DFT results

an isolated pair of neutral Pd and Re atoms, lowest electronic state found, head-on collision, by centre-of-mass energy / scalar-relativistic MP2 (remark: not checked against measurements; lacks spin-orbit coupling, which matters here; less sure, as one determinant describes the pair poorly) / closest-approach distance at 1 eV: 1.940 Å / closest-approach distance at 3 eV: 1.832 Å / closest-approach distance at 10 eV: 1.642 Å
gaseous GaCl3(CO)⁻, doublet, anion of: carbonyltrichlorogallium / ωB97X-D3(BJ) / ZPE correction: 0.273 eV / lowest harmonic vibrational frequency: 53 1/cm / highest vibrational frequency in the harmonic approximation: 1900 1/cm
Si(100)-(2×1), with one H on each dimer atom, reaction Si-H* + AcOH → Si-OAc* + H2 (AcOH = acetic acid), 1.18 nm² cell / r²SCAN+rVV10 (remark: not checked against measurements) / final-state energy with products adsorbed, relative to reactants at infinite separation: -0.76 eV / reaction energy to the fully separated products, referenced to the separated reactants: -0.71 eV / energy required to desorb the gaseous product: 0.05 eV
the reaction CH2CHCH* → CHCHCH* + H* on Al-terminated θ-CuAl2(001) / optB88-vdW//rev-vdW-DF2 (remark: the same calculation in rev-vdW-DF2 missed its lab check) / forward activation barrier from the adsorbed reactant: 1.02 eV
gaseous NbO(OMe), name: methoxooxoniobium / PBE0-D3(BJ)//ωB97X-D3(BJ) (remark: not checked against measurements; a ground state's spin is unsure) / EA (adiabatic): 1.08 eV / vertical electron detachment energy of the anion: 1.31 eV
coherently strained Au on Mo(100) / rev-vdW-DF2 (remark: the same calculation in r2SCAN+rVV10 missed its lab check on wetting) / energy per atom to add ML 1, referenced to strain-free bulk metal (negative if wetting): -0.82 eV / differential formation energy per atom of monolayer 2 (reference: unstrained bulk metal): -0.01 eV / differential formation energy per atom of monolayer 3 (reference: unstrained bulk metal): 0.04 eV / change in surface energy on adding the first monolayer, relative to the bulk metal: -1.33 J/m² / energy released per atom on forming the first monolayer from free gas-phase atoms (positive if exothermic): 4.19 eV / energy per atom to bury the first monolayer beneath the top substrate layer: 2.23 eV
an extra Ru atom in hydrogenated amorphous carbon (a-C:H) with 36% H, charge -1, Fermi level at mid-gap, mean over cells' lowest sites / r²SCAN+rVV10 on r²SCAN geometries (remark: not checked against measurements; the glass is a bond-switching model; the glass settled further in some cells) / dissolution energy relative to bulk Ru: 3.36 eV / solution energy relative to a free ruthenium atom: -3.31 eV
the reactant complex of the gas-phase abstraction Ir(MeCp)(cod) + OH → Ir(cyclo[C(CH2)CHCHCHCH])(cod) + H2O, doublet; cod: 1,5-cyclooctadiene / PBE0-D3(BJ)//ωB97X-D3(BJ) (remark: not checked against measurements) / enthalpy at 298 K with respect to the infinitely separated reactants: -60.5 kJ/mol
amorphous gallium zinc oxide with an atomic Ga:Zn ratio of 2:1, O atom (bonded to 1 Ga and 3 Zn; 3.64 Å from the defect) at an O vacancy (charge +2; the missing O was bonded to 2 Ga and 2 Zn; nearest metals Ga at 1.8 Å, Zn at 2.3 Å, Zn at 2.6 Å, Ga at 2.6 Å and Zn at 3.0 Å) / DFT (r2SCAN) (remark: not checked against measurements; a learned potential made the glass; includes a lasting rearrangement of the glass; without the cell's charged background, about 0.2 eV higher per unit of positive charge; with the core hole its sign may differ) / ΔEB(O 1s, initial state) with respect to the pristine-film O average: 0.15 eV / O 1s binding energy shift in the initial-state approximation, relative to the same atom without the defect: 0.43 eV
a free-standing (211) film of 4 cation layers cut from antipolar orthorhombic (Pbca) Hf0.5Zr0.5O2, indexed on a 10.0 × 5.2 × 5.1 Å cell, Hf and Zr in alternate planes, bare / r²SCAN+rVV10 (remark: not checked against measurements) / cation sublattice layer spacing L1–L2 (L1 at the face with the higher vacuum level E_vac): 2.955 Å / cation sublattice layer spacing L2–L3 (L1 at the face with the higher vacuum level E_vac): 2.953 Å / cation sublattice layer spacing L3–L4 (L1 at the face with the higher vacuum level E_vac): 2.956 Å
amorphous In-Ga-Zn-O (In:Ga:Zn = 4:1:1), In atom (neighbours O at 2.17, 2.19, 2.19, 2.27, 2.29 and 2.33 Å; nearest metal Zn at 2.89 Å; 4.27 Å from the defect) at an O vacancy (charge +1; the missing O was bonded to 3 In; nearest metals In at 1.8 Å, In at 2.3 Å, In at 2.7 Å, In at 3.8 Å and In at 3.9 Å) / DFT (r2SCAN) (remark: a learned potential made the glass; it may ionize in a larger cell; this form is never the stable one in HSE06) / s-channel spin population in the atom's projector augmented-wave sphere: 0.009 electrons / spin-up minus spin-down p occupancy of the atom's PAW sphere: 0.001 electrons / d-orbital spin population in the atom's PAW sphere: 0.000 electrons
fluorinated α-Al2O3(0001) with 15.3 F/nm², ligand transfer F* + AlCl(CH3)2 → Cl* + AlF(CH3)2, which hands Cl to a top Al atom (originally bonded to 3 O and 3 F), 1.37 nm² cell / rev-vdW-DF2//r²SCAN+rVV10 (remark: not checked against measurements) / pre-reaction adsorption energy, negative for a bound state: -0.34 eV / energy change of reaction at infinite separation of reactants and products, using the lowest-energy form of the surface found: 0.86 eV
P42/nmc HfO2 containing 6.25 cation% Al, 6.25 cation% Sc and compensating vacancies on 3.12% of O sites, stress-free, one quasi-random Hf28Al2Sc2O62 cell / DFT (LDA) (remark: not checked against measurements; the tetragonal cell is distorted, and is tetragonal only on average) / shortest cell edge in the pseudocubic setting: 4.999 Å / second-longest pseudocubic lattice parameter: 5.015 Å / maximum pseudocubic lattice parameter: 5.072 Å
(2×2)-O_fcc/Ir(111) at θ_O = 0.25, C atom (in C6H5CoO; bonded to H, 2 C and Co; one of 5 alike) of reacted CoCp(CO)2 (split into C6H5CoO (on Ir) and CO (on Ir)), coverage 0.98 per nm² / PBEsol ΔSCF on r²SCAN+rVV10 geometries (remark: not checked against measurements; other products may be lower) / core-level C 1s binding-energy shift (relative to C bonded to H, 2 C and Co in gaseous CoCp(CO)2, after adding the adsorbate-free surface's work function): -1.06 eV
the gas-phase dissociative ionization e⁻ + FeO2 → FeO⁺ + O + 2 e⁻ / B2GP-PLYP-D3(BJ)//ωB97X-D3(BJ) (remark: not checked against measurements; a ground state's spin is unsure) / thermochemical threshold at 0 K: 12.15 eV
clean Mo(110), tricarbonyl(trimethylenemethane)ruthenium adsorbed on a full inhibitor layer of acetic acid (bound by AcOH → C2H3O* + O* + ½ H2; 3.9 per nm²), less one molecule per cell,, 1.54 nm² cell / rev-vdW-DF2//r²SCAN+rVV10 (remark: not checked against measurements; it binds more strongly between the inhibitors) / molecular adsorption energy (negative if bound): -0.40 eV